At the rev-vdW-DF2 level, tetragonal ordered Sn0.5Ge0.5O in No. 129 (-0.75% (001) biaxial strain) shows an energy relative to the unstrained cell of 1.320 meV/atom and a mean in-plane stress, positive in tension of -1.526 GPa.

At the Stillinger-Weber (force field) level, Cd2STe in Cm (+3% biaxial strain in the (010) plane) shows an energy relative to the unstrained cell of 15.18 meV/atom and a mean in-plane stress, positive in tension of 2.711 GPa.

At the r2SCAN level, monoclinic Hg2Te3Zn in No. 5 (-2% (100) biaxial strain) shows an energy relative to the unstrained cell of 2.351 meV/atom and a mean in-plane stress, positive in tension of -0.628 GPa.

According to LDA, orthorhombic ordered GeS0.5Se0.5 in No. 31 (+2.4% (010) biaxial strain) has an energy relative to the unstrained cell of 7.202 meV/atom and a mean in-plane stress, positive in tension of 2.421 GPa.

At the LDA level, trigonal ordered Mg0.25Cd0.75Te in No. 156 (uniaxial strain ∥ [11-20]: +3%) shows an energy relative to the unstrained cell of 3.429 meV/atom and a uniaxial stress, positive in tension of 1.129 GPa.

According to MACE-MPA-0+D3(BJ) (machine-learned potential), Ga4AsSb3 in R3m (+4.5% biaxial strain in the (0001) plane, other dimensions held) has an energy relative to the unstrained cell of 41.66 meV/atom and a mean in-plane stress, positive in tension of 4.948 GPa.

At the PBE level, wurtzite AlSb (+2.4% (0001) biaxial strain, out-of-plane dimension fixed) shows an energy relative to the unstrained cell of 12.54 meV/atom and a mean in-plane stress, positive in tension of 2.659 GPa.

According to PET-OMAD-S+D3(BJ) (machine-learned potential), trigonal GaIn3Se2Te2 in No. 156 (uniaxial strain ∥ [1-100]: -4.5%) has an energy relative to the unstrained cell of 9.722 meV/atom and a uniaxial stress, positive in tension of -2.394 GPa.

According to PBEsol, orthorhombic Ba4O10Ti3 in No. 64 (uniaxial strain ∥ [010]: +1.2%) has an energy relative to the unstrained cell of 1.100 meV/atom and a uniaxial stress, positive in tension of 2.394 GPa.

According to PBE+D3(BJ), LiNaO in P4/nmm (-2.4% biaxial strain in the (001) plane, other dimensions held) has an energy relative to the unstrained cell of 6.145 meV/atom and a mean in-plane stress, positive in tension of -4.408 GPa.

According to PBEsol, a two-dimensional (2D) nanosheet of CdI2 (+4% in-plane biaxial strain) has an energy relative to the unstrained cell of 16.58 meV/atom and a mean in-plane stress, positive in tension of 1.226 N/m.

According to PET-MAD-S 1.6 (machine-learned potential), orthorhombic MoSi4Ti in No. 38 (+3% (001) biaxial strain) has an energy relative to the unstrained cell of 23.94 meV/atom and a mean in-plane stress, positive in tension of 9.178 GPa.

According to PET-OMat-S (machine-learned potential), orthorhombic TiW4 in No. 69 (-0.8% (001) biaxial strain) has an energy relative to the unstrained cell of 2.628 meV/atom and a mean in-plane stress, positive in tension of -3.337 GPa.

At the GFN1-xTB (tight binding) level, rhombohedral ordered Hf0.2Ti0.8N in No. 166 (uniaxial strain ∥ [11-20]: +1.5%) shows an energy relative to the unstrained cell of 2.001 meV/atom and a uniaxial stress, positive in tension of 3.939 GPa.

According to GFN1-xTB (tight binding), hcp Cu in No. 194 (+2% (0001) biaxial strain) has an energy relative to the unstrained cell of 3.515 meV/atom and a mean in-plane stress, positive in tension of 1.718 GPa.

At the PBEsol level, Sc2GeSiO7 in Cm (-1.5% biaxial strain in the (001) plane) shows an energy relative to the unstrained cell of 3.394 meV/atom and a mean in-plane stress, positive in tension of -2.820 GPa.